Calculated properties

[LDA] trigonal Ag2Au3In4 (P3m1, no. 156), neutral In on the Ag site (InAg) (10-fold site), 36-atom cell: mean density of states in a window of roughly ±0.4 eV centred on E_F = 0.347 states/eV per atom
[PBEsol] Ba4Ag2N (P21/m): Debye temperature Θ_D from the average sound velocity = 109.0 K
[r2SCAN] rhombohedral CoHfNiSi3 (R3m, no. 160), neutral Si vacancy defect (VSi) (next to 3 Co and 1 Ni), 24-atom cell: mean density of states in a window of roughly ±0.4 eV centred on E_F = 0.473 states/eV per atom
[LDA] orthorhombic CaCl3K (Cmcm, no. 63), neutral interstitial Cu atom (Cu_i), 30-atom cell, from the pure elements (remark: doubtful: it includes the strain energy of another functional's geometry): formation enthalpy = 3.4 eV